Calculated properties

Task: estimate the mBJ result for trigonal SrGeTeO$_6$ [P312, no. 149] (same cell size and shape as SrSnTeO$_6$).
Answer: theoretical direct gap E$_g$,dir 4.268 eV

Task: estimate the HSE06 result for orthorhombic TiSi$_3$C$_4$ [Amm2, no. 38] ([010] axis strained uniaxially by +2.25%).
Answer: theoretical direct gap E$_g$,dir 2.475 eV

Task: estimate the AM05 result for tetragonal MgCu$_2$GeTe$_4$ [I$\bar{4}$2m, no. 121] (remark: doubtful: the gap is so narrow that the bands may be crossed or inverted).
Answer: theoretical direct gap E$_g$,dir 0.107 eV

Q: What does HSE03 give for RbK2NaBr4 [P2/m]?
A: The theoretical direct gap E$_g$,dir is 5.102 eV.